Calculated properties

ωB97X-D3(BJ) gives an intermediate in the gas-phase ligand-exchange reaction Rh(CH3)3F3 + Al(CH3)3 → Rh(CH3)4F2 + Al(CH3)2F (doublet, whose only reacting bonds are the old Al-C and the new Al-F, off the path) a net Hirshfeld charge on the first reactant moiety of -0.27 e and an α minus β electron population on the first reactant's atoms of 0.01.